First-principles data

We ran r2SCAN+D3(BJ) on C₁₀F₈ (P2₁/c) (0.5 GPa) and found that its a-axis lattice constant is 8.723 Å, its lattice parameter b is 6.096 Å, its lattice parameter c is 8.550 Å, its density is 2.177 g/cm³, its ⟨d_NN⟩ is 1.339 Å and its shortest C–neighbor distance in the first coordination shell is 1.324 Å.